RbTlAu2S4 [#128] was studied in hybrid DFT (HSE06), where its volume equals 26.5 Å³ per atom. CrHf2CN2 [#12] was studied in DFT (r2SCAN), where its volume equals 11.0 Å³ per atom. ThUN2 [#166] was studied in DFT-PBE, where its volume equals 15.8 Å³ per atom. Within r2SCAN+rVV10, Cd3Mn2Te5 [I-4m2] is found to have a volume of 33.0 Å³ per atom.